1. SiFI₃ surface species on C54-TiSi₂(131) with Si and Ti in the outermost layer (axis lengths a < b < c): r²SCAN+rVV10//rev-vdW-DF2 (remark: the same calculation in rev-vdW-DF2 missed its lab check on binding energies; an adsorbate has partly split; close to its periodic image, so may depend on the cell's size; some starts fell apart, so it may be short-lived) harmonic-oscillator adsorption free energy at 10 Pa, 200 °C -1.29 eV, harmonic-oscillator adsorption free energy at 10 Pa, 300 °C -1.03 eV, harmonic-oscillator adsorption free energy at 10 Pa, 400 °C -0.77 eV